Calculated properties

Within ωB97M-V//ωB97X-D3(BJ), electron-impact cracking of MoCl$_{3}$(NH$_{2}$) gas to MoCl$_{2}$(NH$_{2}$)⁺ + Cl + 2e⁻ (remark: not checked against measurements) is found to have a minimum energy thermochemically required for the reaction at 0 K of 11.65 eV. Within PBE0-D3(BJ)/SMD//B3LYP-D4 with no outer waters and a literature proton hydration energy, the aqueous deprotonation reaction [Ni(C$_{3}$H$_{3}$O$_{4}$)(H$_{2}$O)$_{4}$]⁺ → [Ni(C$_{3}$H$_{2}$O$_{4}$)(H$_{2}$O)$_{4}$] + H⁺ (ligand, in any protonation state: malonate) (remark: the same calculation in ωB97M-V/SMD missed its lab check; the method's mean absolute error on like measurements is 4.1 log units) is found to have an ionisation constant pKa at 25 °C of 2.1. The reaction Zr(NMe2)* + 3 F* → ZrF3(NMe2)(g) at the added Zr atom (originally bonded to 6 F) on β-ZrF$_{4}$(100) plus one ZrF$_{4}$ formula unit (A = 1.54 nm² per surface cell) was studied in HSE06-D3(BJ)//r2SCAN+rVV10 (remark: not checked against measurements), where its ΔE$_{des}$ of the etch product equals 2.01 eV. the gas-phase reaction La(iPr-fmd)3 + NH3 → La(NH2)(iPr-fmd)2 + HiPr-fmd (iPr-fmd: N,N'-diisopropylformamidinato) was studied in PBE0-D3(BJ) (remark: not checked against measurements; the saddle lies below the separated products; the barrier from the reactants' complex may be much higher), where its ΔH‡ (298 K), one step, relative to separated reactants equals -5.1 kJ mol⁻¹ and its entropy of the transition state relative to the separated reactants at 298 K and 1 bar, single step equals -159 J/(mol K).